{"formula": "monoclinic ZnBeGe2As4", "sg": "Pc", "case": "put: acceptor, on: cation, density: saturated, kelvin: 300, level: hse06-edges", "xc": "py-sc-fermi, on r²SCAN's energies with HSE06's band edges", "remark": "or more", "log10 of the dissolved acceptor concentration in cm⁻³": 20.8}